First-principles data

r2SCAN predicts that monoclinic PuTl₃K₂O₆ (C2/m) has an E_hull of 17 meV per atom, a cohesive energy Ec of 4.07 eV atom⁻¹, a ρ_calc of 7.53 g/cc and a formation enthalpy with spin-orbit coupling of -1.734 eV atom⁻¹.
r²SCAN+rVV10 gives rhombohedral LaCaAsTe (R3m) an elastic constant C11 of 97.8 GPa, an elastic constant C12 of 28.4 GPa, an elastic constant C13 of 35.0 GPa, an elastic constant C33 of 82.4 GPa, an elastic constant C44 of 39.5 GPa and an elastic constant C14 of 11.4 GPa.
r2SCAN gives monoclinic Pt₂PdNi₂ (C2/m) a 3d orbital population per Ni atom (occupied states) of 8.7, a normalized first moment of the occupied Ni 3d projected density of states about EF of -2.08 eV, a 4d orbital population per Pd atom (occupied states) of 9.3, a normalized first moment of the occupied Pd 4d projected density of states about EF of -3.23 eV, a 5d orbital population per Pt atom (occupied states) of 9.0 and a normalized first moment of the occupied Pt 5d projected density of states about EF of -3.52 eV.
r2SCAN gives orthorhombic Pt₂NiFe₅ (Pbam) a calculated energy band gap of 0.00 eV.
r²SCAN+rVV10 gives orthorhombic PuAuKS₃ (Cmcm) an average volume of potassium atoms by Bader partitioning of 20.8 Å³, an average volume of gold atoms by Bader partitioning of 23.0 Å³, an average volume of plutonium atoms by Bader partitioning of 18.5 Å³ and an average volume of sulfur atoms by Bader partitioning of 28.0 Å³.
r2SCAN predicts that orthorhombic GaAu₃Ba₄ (Pmm2) has a L* of 74, an a* of 0.00, a b* of 16 and a C*ab of 16.
r2SCAN predicts that tetragonal CoMgYLa₂ (P4/mmm) has a modulus of elasticity in shear of 18.6 GPa, a Young's modulus E of 48.8 GPa, a Poisson ratio of 0.31, a ρ_calc of 4.95 g/cc, a modulus of hydrostatic compression of 42.8 GPa and a universal anisotropy factor AU of 0.04.
r²SCAN shifted to the HSE06 gap gives rhombohedral NpCd₂CaO₆ (R3) a long-wavelength limit of the optical refractive index n∞ of 2.03, a high-frequency dielectric constant of 4.13, a n(589 nm) of 2.08, an optical birefringence (λ → ∞) of 0.032, a birefringence (λ = 589 nm) of 0.035 and a Vd of 28.
r²SCAN+U predicts that triclinic NiMn₃Cr₂P₆O₂₄ (P1) has a 3d orbital population per Ni atom (occupied states) of 8.2, a centroid of the occupied Ni 3d PDOS (E_VBM = 0) of -2.67 eV, a 3d orbital population per Mn atom (occupied states) of 4.8, a centroid of the occupied Mn 3d PDOS (E_VBM = 0) of -4.40 eV, a 3d orbital population per Cr atom (occupied states) of 4.0 and a centroid of the occupied Cr 3d PDOS (E_VBM = 0) of -3.46 eV.
r2SCAN predicts that Y2Cu5Zn5 (Pmmm) has a 4d orbital population per Y atom (occupied states) of 2.6, a normalized first moment of the occupied Y 4d projected density of states about EF of -2.20 eV, a 3d orbital population per Cu atom (occupied states) of 9.8, a normalized first moment of the occupied Cu 3d projected density of states about EF of -3.24 eV, a 3d orbital population per Zn atom (occupied states) of 10 and a normalized first moment of the occupied Zn 3d projected density of states about EF of -7.47 eV.
r2SCAN gives orthorhombic FeZr₂Sc (Immm) a maximum spin moment within an atomic sphere of 1.44 Bohr magnetons.
r2SCAN predicts that beta-ZnP₂ has an average volume of zinc atoms by Bader partitioning of 15.0 Å³ and an average volume of phosphorus atoms by Bader partitioning of 21.9 Å³.